DFT results

With r²SCAN-D4//ωB97X-D3(BJ), we obtain for dissociative electron attachment to gas-phase SiF2BrI yielding SiF2I⁻ + Br (remark: not checked against measurements) a thermochemical threshold at 0 K of 1.27 eV.